Computed values

crystal	space group	case	method	work function [eV]
Ni19Ge12 (nickel germanide)	C2	(100) face, non-spin-polarized	r2SCAN	4.90